Computed values

1. scandium-doped Hf0.5Zr0.5O2 in the polar Pca2_1 phase, Sc on 6.25% of cation sites with compensating V_O on 1.56% of O sites, (001) film, in-plane biaxial strain -2%, a single quasi-random Hf15Zr15Sc2O63 configuration: r2SCAN meta-GGA (remark: not checked against measurements) ⟨ε^S⟩, static relative permittivity 21.8, out-of-plane static relative permittivity of the film, strain-clamped 24.2, average ion-clamped dielectric constant ε∞ 4.84, κ along the long axis a (static, fixed strain) 19.0, b-axis static k value at fixed strain 22.3, εcc(0) at fixed strain, c being the polar axis 24.2
2. slab model of the tetragonal Hf0.5Zr0.5O2 (001) surface (P42/nmc, free-standing, 6 cation layers), 1 O replaced (2 F for each) per 26 Å² surface cell per side, layer-by-layer Hf/Zr ordering, indices of the 3.6 × 3.6 × 5.2 Å bulk cell: r2SCAN on r2SCAN+rVV10 geometries (remark: not checked against measurements) energy of the parent bulk crystal relative to the bulk monoclinic (P21/c) phase 113.7 meV per cation
3. AlMe2(OiPr) adsorbed on bare CoSi2(111), ending in a Si-Co-Si trilayer, coverage 0.91 per nm², intact: r2SCAN+rVV10 (remark: at best metastable, as a reacted form is lower in r2SCAN+rVV10) adsorbate charge state from Bader charge analysis (net charge, electron gain negative) -0.12 e, work function shift upon adsorption -0.66 eV
4. second transition state in the aqueous cleavage of the Si-N bond of Si(NH2)F2-NHSiH3 (a cluster model of silicon nitride) by HF with H3O⁺, 3 further explicit waters, etchant at 1 mol/L, its parts already together, associative path; at this point: 3 H transfers: ωB97M-V/SMD//B3LYP-D4 WBI of the Si–N bond to the leaving group 0.78, intrinsic atomic orbital (IAO) charge on the Si center 1.93 e, IAO atomic charge on the departing N atom -1.18 e
5. clean copper (100) surface, ordered monolayer of the phosphonic acid C10H6F17O3P (R-PO(OH)2 → RPO3H* + ½ H2, R = 1H,1H,2H,2H-perfluorodecyl), packing density 2.25 molecules/nm², 1 per supercell: rev-vdW-DF2 (remark: this kind of calculation missed its lab check; such tilts were far too large) chain tilt angle from the surface normal 55 deg
6. 4H-SiC (P63mc) doped with 3.8×10²⁰ cm⁻³ Te (0.781% of the Si sublattice), uncharged dopants in a regular array, each on a hexagonal site next to 4 carbon atoms, r2SCAN lattice as before doping, 3m symmetry at the dopant, SOC ignored: r2SCAN meta-GGA (remark: not checked against measurements; another form is close in energy, and other methods may prefer it; one dopant per cell can't show mixed charge states) no. of free carriers per dopant (host conduction or valence band) 0.00
7. MoO2Cl2 adsorbed on bare rutile SnO2(110), coverage 0.78 per nm², intact: r2SCAN+rVV10 (remark: partly dissociated, with a bond stretched by over 18%; at best metastable, as a reacted form is lower in r2SCAN+rVV10; a bond of the surface opens) adsorbate charge state from Bader charge analysis (net charge, electron gain negative) -0.30 e, ΔE_vac on adsorption 0.26 eV
8. anatase-phase TiO2 with 1 Al substituted for Ti and 1 H inserted interstitially in a cell of 16 formula units, lowest in energy of the arrangements tried, cell shape and volume relaxed, space group P1, parent anatase cell axes with a ≤ b: PBEsol on r2SCAN+rVV10 geometries (remark: not checked against measurements) average titanium Born charge along a 6.45 e, mean titanium dynamical effective charge along the b axis 6.33 e, site-averaged BEC of Ti along c 5.55 e, average aluminum Born charge along a 3.71 e, mean aluminum dynamical effective charge along the b axis 3.40 e, site-averaged BEC of Al along c 3.62 e
9. cubic Y2O3, F-on-O substitution (F_O), charge +1, atom: Y with 5 O at 2.19 to 2.31 Å and 1 F at 2.39 Å, 2.4 Å from the defect: HSE06 ΔSCF on r2SCAN geometries (remark: such values missed their lab check, which had only other elements) ΔEB(Y 3d) relative to the same site in the perfect lattice 0.61 eV, Y 3d core-level shift with respect to the site-averaged pristine bulk value 0.58 eV
10. short-circuited NiSi2(001)/ZrO2(001)/NiSi2(001) capacitor with a ferroelectric Pca2_1 film and Si-terminated electrodes, tFE = 8 cation layers, NiSi2 (fluorite type) strained to match the FE, single domain, abrupt electrode/FE interfaces, P = 0 for cubic fluorite: self-consistent HSE06 on r2SCAN+rVV10 geometries (remark: the same calculation in HSE06 missed its lab check; the electrode is strained by up to 5.8%; an electrode reconstructed; a hybrid is unreliable in the metal) Schottky barrier for electrons ΦBn (P away from the contact) 1.59 eV, electron barrier height for polarization directed toward the interface 1.30 eV, p-type Schottky barrier with polarisation pointing away from the interface 3.92 eV, p-type Schottky barrier with polarisation pointing towards the interface 4.21 eV
11. zinc-blende CdS, H-on-S substitution (H_S): DD-RSH-CAM (remark: a charge may not be stable; this method missed its lab check) trap level Et − Ev (0/1-) 2.67 eV, trap depth Ec − Et (0/1-) 0.01 eV
12. CH3* dissociation to CH2* + H* on the CoAl(110) surface exposing both Al and Co: rev-vdW-DF2 (remark: not checked against measurements) energy of reaction with all species adsorbed separately -0.11 eV